* TaHfTlO6 [P42nm, #102]: DFT (r2SCAN) electrons per atom (filled shells, Tl 6s) 0.7, band centre from the valence band top (filled shells, Tl 6s) -5.76 eV, electrons per atom (filled shells, Tl 6p) 0.7, band centre from the valence band top (filled shells, Tl 6p) -3.50 eV, electrons per atom (filled shells, Hf 5d) 1.6, band centre from the valence band top (filled shells, Hf 5d) -3.36 eV
* La2Rh4ZnSb3 [P-4m2]: DFT (r2SCAN) electrons per atom (filled shells, La 5d) 2.2, band centre from the Fermi level (filled shells, La 5d) -2.48 eV, electrons per atom (filled shells, La 4f) 0.2, band centre from the Fermi level (filled shells, La 4f) -1.82 eV, electrons per atom (filled shells, Rh 4d) 8.5, band centre from the Fermi level (filled shells, Rh 4d) -2.56 eV